Zn6SSe5 (space group Pmm2), point defect In_Zn (site 3 of 4), 1 in every 24 substituted; HSE; calculated largest gap near EF 2.089 eV; calculated HOMO-LUMO gap 0.000 eV